Simulation summary

crystal; symmetry; case; theory; remark; substitution energy E_sub [eV]
Cu3AsS4; P-43m; lithium substituting for copper, 1-in-12 replacement; PBEsol; -; -1.40
AlB2-type TiB2; P6/mmm; bromine substituting for boron, 1-in-16 replacement; PBEsol; -; 9.68
Cr3C2; Cmcm; iron substituting for chromium (site 2 of 2), 1-in-18 replacement; HSE06; -; 1.16
CoZrSi; P4/nmm; arsenic substituting for silicon, 1-in-8 replacement; r2SCAN; -; -0.26
Al2Ni3Pt4; C2/m; palladium substituting for platinum (next to 4 Al, 4 Ni and 4 Pt), 1-in-16 replacement; vdW-DF; doubtful: it includes the strain energy of another functional's geometry; 0.17
GaFe3; Pm-3n; manganese substituting for iron, 1-in-24 replacement; r2SCAN+rVV10; -; 0.16
Hf3Se; Cmcm; tin substituting for hafnium (15-fold site), 1-in-18 replacement; optB88-vdW; doubtful: it includes the strain energy of another functional's geometry; 1.12
WTaS2Se2; R3m; chlorine substituting for selenium (next to 3 W), 1-in-8 replacement; r2SCAN+D3(BJ); -; 0.50
Sc2TeSe; P63/mmc; Cl substituting for Te, 1 in 8; r2SCAN+SOC; doubtful: it includes the strain energy of another functional's geometry; 0.29
MgGeAs2; I-42d; indium substituting for germanium, 1-in-8 replacement; r2SCAN+D3(BJ); doubtful: it includes the strain energy of another functional's geometry; 0.39
BiLa4As2Se; P2/m; tungsten substituting for bismuth, 1-in-4 replacement; optB88-vdW; doubtful: it includes the strain energy of another functional's geometry; 6.26
MoWTa2O11; R3m; niobium substituting for tantalum (site 2 of 2), 1-in-4 replacement; rVV10; -; 0.72
BaN6; P2_1/m; lanthanum substituting for barium, 1-in-4 replacement; r2SCAN+D4; doubtful: it includes the strain energy of another functional's geometry; 1.23
BiSb3S6; P21/m; Hg substituting for Sb (site 1 of 3), 1 in 12; HSE06; doubtful: it includes the strain energy of another functional's geometry; 1.14
SnGeSi10; Pmm2; aluminum substituting for silicon (site 7 of 10), 1-in-20 replacement; LDA; doubtful: it includes the strain energy of another functional's geometry; 0.75
Fe5Co2Ni; R3m; Mn substituting for Fe (site 2 of 5), 1 in 20; PBEsol; -; 0.30